Calculated properties

Q: What does r²SCAN with semicore states give for a Ga atom (bonded to 4 O at 1.84 to 1.89 Å) (the higher in coupling of 2 such) in amorphous indium gallium zinc oxide with an atomic ratio of In:Ga:Zn = 2:2:1 (defect-free, melt-quenched sample 4) (remark: such values missed their lab check; a learned potential made the glass)?
A: The ⁷¹Ga quadrupolar coupling constant C_Q is 13.1 MHz.

Task: estimate the r²SCAN ΔSCF on r²SCAN+rVV10 geometries result for a Cl atom (in Cl3Si; bonded to Si; one of 3 alike) of the adsorbed product of the step Si-H* + SiCl4 → Si-SiCl3* + HCl on Si(100)-(2×1):H with H–Si–Si–H dimers (adsorbed at an areal density of 0.85/nm²) (remark: not checked against measurements; the product may have lower forms).
Answer: Cl 2p3/2 core-level shift (CLS) from the line of Cl bound to Si in gas-phase SiCl4 -2.23 eV, initial-state contribution to the chlorine 2p3/2 chemical shift from chlorine bonded to silicon in SiCl4 vapour -0.52 eV and final-state term of ΔBE(Cl 2p3/2) vs. gas-phase SiCl4 (reference Cl bonded to Si) -1.71 eV

Task: estimate the r²SCAN+rVV10 result for the reaction Ru(EtCp)2 → Ru(EtCp)* + EtCp* (Ru(EtCp)2 = bis(ethylcyclopentadienyl)ruthenium) at a full inhibitor layer of butanethiol (bound by BuSH → C4H9S* + ½ H2; 6.1 per nm²) on bare Co(0001) (1.47 nm² cell) (remark: not checked against measurements; a surface atom is drawn up, over an unknown barrier; the top may be a constrained point on the way into the layer).
Answer: transition-state energy relative to the separated reactants 4.47 eV and change in transition-state energy on inhibition, inhibited minus uninhibited, most favourable site on each surface 5.09 eV

Q: What does DFT-r2SCAN give for an O atom (bonded to 3 In and 1 Zn; 3.96 Å from the defect) at an O vacancy holding two H (charge +2; as one H on metal and a hydroxyl; the missing O was bonded to 2 In, 1 Ga and 1 Zn; nearest metals In at 1.6 Å, Ga at 2.4 Å, In at 2.5 Å, Zn at 2.8 Å and In at 3.7 Å) in amorphous indium gallium zinc oxide with an atomic ratio of In:Ga:Zn = 4:1:1 (remark: not checked against measurements; a learned potential made the glass; without the cell's charged background, about 0.2 eV higher per unit of positive charge; with the core hole its sign may differ)?
A: The initial-state oxygen 1s core-electron binding energy minus its mean value in the film without defects is 0.20 eV and the initial-state contribution to the O 1s binding energy shift, referenced to the same atom with no defect present is 0.24 eV.

Task: estimate the PBEsol ΔSCF on r²SCAN+rVV10 geometries result for an Al atom (in C2H6Al; bonded to 2 C, and to O of the surface) of the adsorbed product of the step O-SiMe3* + Al2Me6 → O-Al2Me5* + SiMe4 (earlier: SiMe3(NMe2) binds at O-H and loses NMe2 as HNMe2) on α-cristobalite SiO2(101) with 4.9 single silanols per nm² (coverage 0.61 per nm²) (remark: its lab check passed, but had no case like this; its calibration, in a metal, may not carry over; the product may have lower forms).
Answer: Al 2p3/2 binding energy (referenced to the vacuum level of the adsorbate-free surface, calibrated to one measured line) 78.76 eV

Q: What does PBEsol ΔSCF on r²SCAN+rVV10 geometries give for a Cl atom (bonded to Cl, and to Zn of the surface) of intact adsorbed Cl2 on bare non-crystalline InGaZnO4 (adsorbed at an areal density of 0.86/nm²) (remark: not checked against measurements; one small patch, and a learned potential made the glass; partly dissociated, with a bond stretched by over 18%; at best metastable, as a reacted form is lower)?
A: The ΔBE(Cl 2p3/2) vs. Cl bonded to Cl in Cl2(g) is -3.29 eV.

Q: What does DFT-HSE06 give for a Cr-for-Zr substitution in baddeleyite (ZrO2) (spin-polarized, total moment 2 μB at charge state 0 and 3 μB at charge state -1)?
A: The mass-weighted lattice relaxation ΔQ between the 0 and -1 charge states is 2.17 amu^½ Å and the largest single-atom relaxation between charge states 0 and -1 is 0.16 Å.

Q: What does r²SCAN with a full core hole give for an O atom (neighbours Zn at 1.89 Å (which has 4 O), Ga at 1.90 Å (5 O), In at 2.26 Å (6 O), In at 2.29 Å (6 O)) in amorphous indium gallium zinc oxide with an atomic ratio of In:Ga:Zn = 1:2:1 (defect-free melt-quenched model 2, after rearrangement to a lower-energy configuration, 1 eV broadening, energies calibrated against the measured peak of ZnO) (remark: such values missed their lab check; a learned potential made the glass)?
A: The O K-edge onset energy (σ = 0.25 Mb) is 532.16 eV, the O K-edge XAS centroid (528–548 eV) is 538.73 eV, the energy of the 1st of 4 peaks in the oxygen K-edge X-ray absorption spectrum is 534.4 eV, the energy position of oxygen K-edge XANES peak 2 of 4 is 537.5 eV, the energy of the 3rd of 4 peaks in the O K-edge XAS spectrum is 539.3 eV and the O K-edge XANES peak energy (peak 4 of 4) is 543.7 eV.